Computed values

[GW (G0W0@HSE06)] Ge2Sb2Se5 [No. 8], +0.5% uniaxial deformation along [100] (remark: doubtful): theoretical band gap = 0.24 eV
[PET-OMat-S (machine-learned potential)] Pd5Ag2Sb (palladium silver antimonide) [No. 139] (remark: without LO-TO splitting): highest zone-center phonon = 192 cm-1
[PBEsol] SrCu2O3 (strontium copper oxide) [No. 59], P = 20 GPa: density of states within about 0.4 eV of the Fermi level = 0.290 states/eV per atom
[PET-MAD-S 1.6 (machine-learned potential)] intermetallic AuCu3Sn4 [No. 164] (remark: without LO-TO splitting): highest zone-center phonon = 224 cm-1